DFT results

At the r²SCAN level, a Ga atom (neighbours O at 1.81, 1.82 and 1.88 Å; H at 1.60 Å; nearest metal Ga at 3.14 Å; 1.6 Å from the defect) at interstitial H (charge -1; as H on metal; nearest metals Ga at 1.6 Å, Zn at 1.7 Å, Zn at 2.7 Å, Ga at 2.7 Å and Ga at 3.2 Å) in amorphous Ga-Zn oxide (Ga:Zn = 1:1) (remark: not checked against measurements; a learned potential made the glass; usually not the lowest form at this charge; includes a lasting rearrangement of the glass; without the cell's charged background, about 0.2 eV higher per unit of positive charge; with the core hole its sign may differ) shows an initial-state Ga 1s binding-energy shift (relative to its element's mean in the defect-free film) of 0.34 eV and an initial-state Ga 1s binding-energy shift (relative to the same atom without the defect) of -0.09 eV.